First-principles data

BaZnGa in Pnma, no. 62 by r2SCAN+D4 => density of states within about 0.4 eV of the Fermi level 0.630 states/eV per atom